Simulation summary

HfCp2(NH) adsorbed on Hf/N-terminated HfN(100) was studied in rev-vdW-DF2 (remark: an adsorbate's ring lies on the surface, and has nearly left its metal), where its intra-adsorbate C–H bond length equals 1.18 Å, its largest C-C bond length inside the adsorbate equals 1.49 Å and its intra-adsorbate Hf–N bond length equals 2.01 Å.